1. Hg2Mg2Se3Te in P-4m2, under biaxial strain of -1.6% in the (100) plane: HSE06 lowest zone-center optical phonon frequency (negative if imaginary) 17.60 1/cm
2. AgZnGaAl2 in I4mm: PET-OMAD-S (machine-learned potential) lowest zone-center optical phonon frequency (negative if imaginary) 54.44 1/cm
3. La4Ag3Zn in P4/mmm: PBEsol lowest zone-center optical phonon frequency (negative if imaginary) 38.14 1/cm
4. Nb2MoZn in P4/mmm, -2.25% strain along [110], no Poisson relaxation: r2SCAN lowest zone-center optical phonon frequency (negative if imaginary) 138.2 1/cm
5. VCrIr3Mn3 in P-6m2: PBEsol lowest zone-center optical phonon frequency (negative if imaginary) 105.5 1/cm
6. Ba2Au3 in R-3m: MACE-MPA-0 (machine-learned potential) lowest zone-center optical phonon frequency (negative if imaginary) 43.80 1/cm
7. Ba4O3 in P-43m: MACE-MPA-0 (machine-learned potential) lowest zone-center optical phonon frequency (negative if imaginary) 68.51 1/cm
8. Zr3Ti3Te4 in Amm2, +2% strain along [100], no Poisson relaxation: rVV10 lowest zone-center optical phonon frequency (negative if imaginary) 56.92 1/cm
9. CaCo2Si2 in I4/mmm, (001) plane strained biaxially by +2.4%, remaining dimensions unchanged: PBEsol lowest zone-center optical phonon frequency (negative if imaginary) 198.4 1/cm
10. Ag6In in C2/m: MACE-MPA-0 (machine-learned potential) lowest zone-center optical phonon frequency (negative if imaginary) 63.88 1/cm
11. MgScTiCSn in Pmmm, +0.75% [010] uniaxial strain: HSE06 lowest zone-center optical phonon frequency (negative if imaginary) 124.8 1/cm
12. TaZrMo4 in F-43m: r2SCAN lowest zone-center optical phonon frequency (negative if imaginary) 130.0 1/cm
13. Ti4Bi2Sb5As in Amm2, -1.2% biaxial strain in the (010) plane: r2SCAN lowest zone-center optical phonon frequency (negative if imaginary) 60.80 1/cm
14. ScPdAgZn in F-43m: HSE06 lowest zone-center optical phonon frequency (negative if imaginary) 89.48 1/cm
15. WAlO4 in Cmmm, under biaxial strain of +2% in the (001) plane: PET-OMAD-S (machine-learned potential) lowest zone-center optical phonon frequency (negative if imaginary) 155.7 1/cm
16. ThNBr (thorium nitride bromide) in P4/nmm, under biaxial strain of -1% in the (001) plane: HSE06 (remark: doubtful: it relaxed to a cell whose proportions differ from the given one's by over 8%) lowest zone-center optical phonon frequency (negative if imaginary) 65.60 1/cm
17. Sn2CGe in P-4m2: PET-OMat-S (machine-learned potential) lowest zone-center optical phonon frequency (negative if imaginary) 41.45 1/cm
18. Zn2STe in R3m: MACE-MPA-0 (machine-learned potential) lowest zone-center optical phonon frequency (negative if imaginary) 31.21 1/cm
19. Ca2PtAu in Amm2: HSE06 lowest zone-center optical phonon frequency (negative if imaginary) 65.56 1/cm
20. CaAgAsO4 in Cmcm: PBEsol lowest zone-center optical phonon frequency (negative if imaginary) 37.65 1/cm
21. Ti3TaN2 in Imm2: PET-OMat-S (machine-learned potential) lowest zone-center optical phonon frequency (negative if imaginary) 144.5 1/cm
22. Zn2Cd3S2Te3 in Imm2: r2SCAN lowest zone-center optical phonon frequency (negative if imaginary) 36.76 1/cm
23. Cd3Hg2Zn3S8 in P3m1, under biaxial strain of -3% in the (0001) plane: Stillinger-Weber (force field) lowest zone-center optical phonon frequency (negative if imaginary) 24.99 1/cm
24. LN-type zinc metatitanate, +0.8% [1-100] uniaxial strain: r2SCAN lowest zone-center optical phonon frequency (negative if imaginary) 125.9 1/cm, mean high-frequency relative permittivity 5.521, long-wavelength refractive index n_∞ averaged over polarisation directions 2.350
25. Na2HfWO6 in R-3: HSE06 (remark: doubtful: two programs disagree under PBEsol) lowest zone-center optical phonon frequency (negative if imaginary) -27.73 1/cm
26. TiZn2Ga in P4/mmm: PET-OMat-S (machine-learned potential) lowest zone-center optical phonon frequency (negative if imaginary) 137.4 1/cm
27. PbCdSSe in P63mc, under 1 GPa: r2SCAN+rVV10 lowest zone-center optical phonon frequency (negative if imaginary) 14.30 1/cm
28. AlSeF in C2/m: r2SCAN+D3(BJ) (remark: doubtful) lowest zone-center optical phonon frequency (negative if imaginary) -62.39 1/cm
29. K2SeCl4 in I4/mmm, with the lattice vectors of K2TeCl4: vdW-DF2 lowest zone-center optical phonon frequency (negative if imaginary) 56.55 1/cm
30. GaAlP2 in R-3m, under biaxial strain of +2% in the (0001) plane: r2SCAN lowest zone-center optical phonon frequency (negative if imaginary) 62.95 1/cm
31. L12 Al3Y in Pm-3m: HSE06 lowest zone-center optical phonon frequency (negative if imaginary) 179.1 1/cm
32. MgZn5S4Se2 in P3m1: MACE-MPA-0 (machine-learned potential) lowest zone-center optical phonon frequency (negative if imaginary) 35.57 1/cm